Within DFT (PBE), hcp elemental ruthenium (11-20) in P6_3/mmc (5.4 Å film) is found to have a surface energy of 3.3 J/m2.
Within DFT (PBEsol), the (100) surface of PdF4 in I41md (6.6 Å film) is found to have a surface energy of 0.6 J/m2.